Calculated properties

At the GGA-PBEsol level, HgAl2PbBr4 in C2/m, monoclinic (cell parameters taken from HgTl2PbBr4) shows a density of states N(E) averaged over approximately E_F ± 0.2 eV of 0.170 states/eV per atom.

According to HSEsol+SOC, L12 Cu3Al in Pm-3m, cubic has a calculated band gap of 0.00 eV.

At the rSCAN level, Cs2NaP in P63/mmc, hexagonal shows an orientationally averaged effective hole mass (harmonic average) of 2.589 m0.

Measurements on CoAl (Pm-3m) find a density of 6.07 g/cm³ (pycnometric). According to GGA-PBEsol, CoAl (cobalt aluminide) in Pmmn, orthorhombic has a density of 6.027 g/cm^3, an average nearest-neighbor distance ⟨d_NN⟩ of 2.436 Å, a lattice constant a of 2.644 Å, a b lattice parameter of 3.572 Å, a c of 5.013 Å and a mean bond length between the Co site and its 12 nearest neighbours of 2.553 Å.

At the r²SCAN level, Y2CN2O2 in P-3m1 (remark: without LO-TO splitting) shows a maximum zone-center phonon frequency (no LO-TO splitting) of 2136 cm-1.

According to DFT-LDA, MgY2Ag in P4/mmm, tetragonal (remark: without LO-TO splitting) has a maximum zone-center phonon frequency (no LO-TO splitting) of 244 cm-1.

According to GGA-PBEsol, LaPtO4 in P-1, triclinic (remark: without LO-TO splitting) has a maximum zone-center phonon frequency (no LO-TO splitting) of 837 cm-1.

At the r²SCAN level, Ge7S2SeTe4 in R3m, rhombohedral shows an E_f of -0.06 eV per atom.